Simulation summary

[SOGGA] GaRh₂V [P4/mmm, #123]: DOS near EF (about ±0.2 eV) = 0.641 states/eV per atom, average Fermi velocity = 4.622 10⁵ m/s
[r2SCAN meta-GGA] Ag2CoSn [P63/mmc], on the lattice of Mg2CoSn: DOS near EF (about ±0.2 eV) = 0.499 states/eV per atom, spin polarization near the Fermi level = -29.66 %, largest atomic spin magnetic moment = 1.526 μB